Rb4I7Cl (space group Amm2) was studied in MACE-MPA-0 (machine-learned potential), where its formation energy equals -1.22 eV per atom.

A neutral Ti-site vacancy (V_Ti) (site 2 of 2) in hexagonal AsC2PTi4 (space group P-6m2, hexagonal) (32-atom supercell, elemental reference states) was studied in r2SCAN+D3(BJ), where its defect formation enthalpy ΔHf equals 5.11 eV.

Within hybrid DFT (HSE06), Ta3W (space group P4/mmm) is found to have a mean atomic volume of 17.4 Å³/atom.

Within hybrid DFT (HSE06), trigonal Ge6SSe4Te (space group P3m1, trigonal) is found to have an a of 3.942 Å and a lattice parameter c of 20.85 Å.

Within PET-OMat-S (machine-learned potential), a neutral Cr-site vacancy (V_Cr) in rhombohedral CrHf4N5 (space group R-3m, rhombohedral) (40-atom supercell, elemental reference states) is found to have a defect formation enthalpy ΔHf of -0.19 eV.

The (0001) facet of trigonal AlCo2Ge2 (space group P-3m1, trigonal) (d_slab = 9.4 Å) was studied in DFT-LDA, where its DOS within ~0.2 eV of EF equals 0.441 states/eV per atom.

Within DFT (r2SCAN), a neutral Ru-site vacancy (V_Ru) in tetragonal Al4Ni2PtRu (space group P4mm, tetragonal) (32-atom simulation cell) is found to have a mean radial shift ⟨Δr⟩ of the defect's first neighbours (negative if inward) of -0.013 Å and a maximum atomic displacement in the host lattice of 0.040 Å.

tetragonal Bi2GeTe4 (space group I-4m2, tetragonal) was studied in DFT (r2SCAN), where its formation energy equals -0.06 eV per atom. Experiment gives Bi2GeTe4 (R-3m) a formation enthalpy of -114 kJ/mol.